Simulation summary

## ScZrN2 (P4/mmm), anion: N
DFT-r2SCAN results
ΔE_hydrolysis (to NH3): -1.45 eV per H₂O